crystal	symmetry	case	expt.	functional	remark	γ$_{surf}$ [J/m²]
GaAs	P42/mnm	(100) surface, 6.9 Å film	GaAs (F-43m): surface energy = 0.76 J/m² (single crystal, (110) face, double cantilever beam)	Tersoff (force field)	-	0.65
RbCuO2	Cmcm	(100) surface, 4.9 Å film	-	HISS	doubtful: it includes the strain energy of another functional's geometry	0.17
Ca5ZnIn4	P4/mmm	(110) surface, 10.7 Å film	-	DFT-LDA	doubtful: it includes the strain energy of another functional's geometry	0.88
NiRu$_{4}$Y$_{5}$	P4/mmm, tetragonal	(110) surface plane, 9.5 Å thin film	-	optB86b-vdW	doubtful: it includes the strain energy of another functional's geometry	1.78
TaNb4CN4	I4mm	(110) surface, 6.6 Å film	-	r2SCAN meta-GGA	-	1.58
AlTi$_{3}$O	Cmcm, orthorhombic	(110) surface plane, 11.6 Å thin film	-	r2SCAN meta-GGA	-	2.21
PtAg2Cu4	R3m	(11-20) surface, 4.1 Å film	-	N12	doubtful: it includes the strain energy of another functional's geometry	1.49
AgMnO2	C2/m	(100) surface, 10.7 Å film	-	DFT-LDA	not the ground state; doubtful: it includes the strain energy of another functional's geometry	0.49